First-principles data

## hexagonal GaZr4N3 [P63/mmc], (10-12) slab
r2SCAN meta-GGA results
work function φ: 3.05 eV

## LiSr2OsO6 [I4/m], (101) surface
r2SCAN meta-GGA results
work function φ: 3.63 eV

## tetragonal ZrPd6Zn [P4/mmm], (1 0 0) slab
r2SCAN meta-GGA results
work function φ: 4.67 eV

## InAlSe2 [C2/c], (110) surface
r2SCAN+rVV10 results
work function φ: 4.53 eV